First-principles data

Compound, Symmetry, System, experiment, Theory, Result
Ba₄SbAsO, I4mm, -, -, r2SCAN+rVV10, calculated density 5.24 g cm⁻³; energy relative to the most stable decomposition products -5 meV/atom; cohesive energy per atom 4.33 eV atom⁻¹
Hf₃Se₅, P31m, -, -, vdW-DF-cx, calculated density 7.36 g cm⁻³; energy relative to the most stable decomposition products 274 meV/atom; density of states at the Fermi level 0.43 per eV per atom
LiZr₃₆, P-3m1, without spin polarization, -, DFT-r2SCAN, calculated density 6.34 g cm⁻³; cohesive energy per atom 5.50 eV atom⁻¹; density of states at the Fermi level 0.948 per eV per atom
Ca₃GaAs₃, Pnma, -, "density = 4.02 g/cm³ (orthorhombic, calculated from X-ray cell)", DFT-r2SCAN, calculated density 4.01 g cm⁻³; energy relative to the most stable decomposition products -22 meV/atom; cohesive energy per atom 3.73 eV atom⁻¹
Ca₅Rh₁₄B₁₀, Fmmm, -, -, DFT-r2SCAN, calculated density 7.57 g cm⁻³; energy relative to the most stable decomposition products -2 meV/atom; cohesive energy per atom 5.82 eV atom⁻¹; density of states at the Fermi level 0.17 per eV per atom
Zn₃₂CTe₂₄Se₈, Cmm2, without spin polarization, -, r2SCAN+rVV10, calculated density 5.60 g cm⁻³; cohesive energy per atom 2.71 eV atom⁻¹
BeCdSn₂As₄, I-4, -, -, DFT-r2SCAN, calculated density 5.44 g cm⁻³; energy relative to the most stable decomposition products 23 meV/atom; cohesive energy per atom 3.06 eV atom⁻¹
CaNi₃Al₂, Cmmm, -, -, DFT-r2SCAN, calculated density 5.01 g cm⁻³; energy relative to the most stable decomposition products 79 meV/atom; cohesive energy per atom 4.28 eV atom⁻¹; density of states at the Fermi level 0.58 per eV per atom
Ca₂MnTaO₆, P-1, -, "CaMn0.5Ta0.5O3 (alloy, orthorhombic perovskite, Pnma): density = 5.811 g/cm³ (X-ray density)", DFT-r2SCAN, calculated density 5.85 g cm⁻³; energy relative to the most stable decomposition products 1 meV/atom; cohesive energy per atom 6.28 eV atom⁻¹
MgGa₂SnN₄, Pmn2₁, -, -, DFT-r2SCAN, calculated density 5.58 g cm⁻³; energy relative to the most stable decomposition products 20 meV/atom; cohesive energy per atom 4.26 eV atom⁻¹
Rb₂SnO₂, P2₁2₁2₁, -, -, DFT-r2SCAN, calculated density 4.37 g cm⁻³; energy relative to the most stable decomposition products -14 meV/atom; cohesive energy per atom 3.60 eV atom⁻¹
Gd2O2Te, I4/mmm, -, -, DFT-r2SCAN, calculated density 7.95 g cm⁻³; energy relative to the most stable decomposition products -146 meV/atom; cohesive energy per atom 6.39 eV atom⁻¹
Cs2SnO12H6, P-3, -, -, r2SCAN+rVV10, calculated density 3.94 g cm⁻³; energy relative to the most stable decomposition products 217 meV/atom; cohesive energy per atom 3.39 eV atom⁻¹
Sc₄GeN₃, P6₃/mmc, -, -, r2SCAN+rVV10, calculated density 4.62 g cm⁻³; energy relative to the most stable decomposition products 31 meV/atom; cohesive energy per atom 6.30 eV atom⁻¹; density of states at the Fermi level 0.14 per eV per atom
CoIn₁₆Si₁₅O₄₈, P312, -, -, DFT-HSE06, calculated density 4.80 g cm⁻³; energy relative to the most stable decomposition products 102 meV/atom
CaCo7B16O32, C2, -, -, r2SCAN+U, calculated density 4.18 g cm⁻³; energy relative to the most stable decomposition products 62 meV/atom
Zr₂Si, I4/mcm, -, "density = 5.99 g/cm³ (tetragonal, theoretical density)", DFT-r2SCAN, calculated density 6.01 g cm⁻³; energy relative to the most stable decomposition products -46 meV/atom; cohesive energy per atom 6.17 eV atom⁻¹; density of states at the Fermi level 0.44 per eV per atom
La₈Si₅ON₁₄, P-1, -, -, DFT-r2SCAN, calculated density 5.95 g cm⁻³; energy relative to the most stable decomposition products -5 meV/atom; cohesive energy per atom 6.16 eV atom⁻¹
Cu2GaAlO4, P2/m, -, -, r2SCAN+rVV10, calculated density 5.79 g cm⁻³; energy relative to the most stable decomposition products 8 meV/atom; cohesive energy per atom 5.24 eV atom⁻¹
Sr6Si2O, P21/c, -, -, DFT-r2SCAN, calculated density 3.50 g cm⁻³; energy relative to the most stable decomposition products 72 meV/atom; cohesive energy per atom 3.46 eV atom⁻¹
Rb₂ZrTe₃O₁₂, R-3m, -, -, DFT-r2SCAN, calculated density 5.06 g cm⁻³; energy relative to the most stable decomposition products -91 meV/atom; cohesive energy per atom 4.44 eV atom⁻¹
Co₂Ni₂Cu, P-3m1, -, -, DFT-r2SCAN, calculated density 9.23 g cm⁻³; energy relative to the most stable decomposition products 31 meV/atom; cohesive energy per atom 4.52 eV atom⁻¹; density of states at the Fermi level 0.63 per eV per atom
Y₂SiP, Cmcm, -, -, DFT-r2SCAN, calculated density 4.37 g cm⁻³; energy relative to the most stable decomposition products 19 meV/atom; cohesive energy per atom 5.44 eV atom⁻¹; density of states at the Fermi level 0.29 per eV per atom
CaIrCu, Imma, -, -, DFT-r2SCAN, calculated density 9.61 g cm⁻³; energy relative to the most stable decomposition products -11 meV/atom; cohesive energy per atom 4.73 eV atom⁻¹; density of states at the Fermi level 0.57 per eV per atom